Calculated properties

Within LDA on r2SCAN+rVV10 geometries, an m-HfO2 (-111) slab in vacuum (P21/c, 3 cation layers) (H2O coverage of 4 per 44 Å² on each side) (remark: not checked against measurements) is found to have an energy with respect to the bulk monoclinic (P21/c) phase and isolated H2O at 0 K of -380.8 meV per cation. a free-standing (011) film of 8 cation layers cut from monoclinic (P21/c) ZrO2 (with 2 H2O taken up on each face per 38 Å² cell) was studied in PBEsol on r2SCAN+rVV10 geometries (remark: not checked against measurements), where its energy with respect to the bulk monoclinic (P21/c) phase and isolated H2O at 0 K equals 45.9 meV per cation. a free-standing (001) film of 4 cation layers cut from tetragonal (P42/nmc) Hf0.5Zr0.5O2 (indexed on a 3.6 × 3.6 × 5.2 Å cell, Hf and Zr in alternate planes, with 2 H2O taken up on each face per 26 Å² cell) was studied in HSE06 on r2SCAN+rVV10 geometries (remark: not checked against measurements; it may have no barrier to the lower form; only metastable), where its energy with respect to the bulk monoclinic (P21/c) phase and isolated H2O at 0 K equals 171.8 meV per cation.